Computed values

r2SCAN meta-GGA run on AlV7 (Cmmm) finished: field gradient Vzz (Al) = -0.79 ×10²¹ V/m², field gradient's asymmetry (Al) = 0.21, quadrupole coupling size (Al) = 2.80 MHz, highest NQR line (Al) = 0.832 MHz
r2SCAN meta-GGA run on ZnIr2CaSi (P4/nmm) finished: field gradient Vzz (Ca) = 1.50 ×10²¹ V/m², field gradient's asymmetry (Ca) = 0.00, quadrupole coupling size (Ca) = 1.48 MHz, highest NQR line (Ca) = 0.317 MHz, field gradient Vzz (Zn) = -0.77 ×10²¹ V/m², field gradient's asymmetry (Zn) = 0.00
r2SCAN meta-GGA run on PtSc6Ge2Se3 (C2/m) finished: field gradient Vzz (Ge) = 2.31 ×10²¹ V/m², field gradient's asymmetry (Ge) = 0.62, quadrupole coupling size (Ge) = 10.9 MHz, highest NQR line (Ge) = 1.77 MHz
r2SCAN meta-GGA run on CuMn4Zr5 (P4/mmm) finished: field gradient Vzz (Cu) = -1.35 ×10²¹ V/m², field gradient's asymmetry (Cu) = 0.00, quadrupole coupling size (Cu) = 7.18 MHz, highest NQR line (Cu) = 3.59 MHz
r2SCAN meta-GGA run on Sr2Pd (Pnma) finished: field gradient Vzz (Pd) = -4.33 ×10²¹ V/m², field gradient's asymmetry (Pd) = 0.01, quadrupole coupling size (Pd) = 69.0 MHz, highest NQR line (Pd) = 20.7 MHz
r2SCAN+rVV10 run on InMnBa2Se5 (Cmc2_1) finished: field gradient Vzz (Mn) = 1.43 ×10²¹ V/m², field gradient's asymmetry (Mn) = 0.63, quadrupole coupling size (Mn) = 11.4 MHz, highest NQR line (Mn) = 3.22 MHz, field gradient Vzz (In) = 4.30 ×10²¹ V/m², field gradient's asymmetry (In) = 0.63
r2SCAN meta-GGA run on Cu4Pt4Ni (I4/mmm) finished: field gradient Vzz (Ni) = 0.61 ×10²¹ V/m², field gradient's asymmetry (Ni) = 0.00, quadrupole coupling size (Ni) = 2.38 MHz, highest NQR line (Ni) = 1.19 MHz, field gradient Vzz (Cu) = 0.75 ×10²¹ V/m², field gradient's asymmetry (Cu) = 0.22
r2SCAN+U+rVV10 run on Mn2CuO6 (P-31m) finished: field gradient Vzz (Cu) = -0.28 ×10²¹ V/m², field gradient's asymmetry (Cu) = 0.00, quadrupole coupling size (Cu) = 1.52 MHz, highest NQR line (Cu) = 0.758 MHz, field gradient Vzz (Mn) = 2.67 ×10²¹ V/m², field gradient's asymmetry (Mn) = 0.00
r2SCAN+rVV10 run on VNiTe5 (Cmcm) finished: field gradient Vzz (Ni) = -1.13 ×10²¹ V/m², field gradient's asymmetry (Ni) = 0.58, quadrupole coupling size (Ni) = 4.44 MHz, highest NQR line (Ni) = 2.34 MHz, field gradient Vzz (V) = 0.81 ×10²¹ V/m², field gradient's asymmetry (V) = 0.84
r2SCAN meta-GGA run on Sn3La10Ge3 (P-62m) finished: field gradient Vzz (Sn) = 6.58 ×10²¹ V/m², field gradient's asymmetry (Sn) = 0.47, field gradient Vzz (Ge) = 5.18 ×10²¹ V/m², field gradient's asymmetry (Ge) = 0.99, quadrupole coupling size (Ge) = 24.5 MHz, highest NQR line (Ge) = 3.74 MHz
r2SCAN meta-GGA run on MgRhAuIn (P4mm) finished: field gradient Vzz (Mg) = 0.36 ×10²¹ V/m², field gradient's asymmetry (Mg) = 0.00, quadrupole coupling size (Mg) = 1.72 MHz, highest NQR line (Mg) = 0.517 MHz, field gradient Vzz (Rh) = 1.55 ×10²¹ V/m², field gradient's asymmetry (Rh) = 0.00
r2SCAN meta-GGA run on Au2RuLa6 (P2_1/c) finished: field gradient Vzz (Ru) = 2.77 ×10²¹ V/m², field gradient's asymmetry (Ru) = 0.87, quadrupole coupling size (Ru) = 30.8 MHz, highest NQR line (Ru) = 8.31 MHz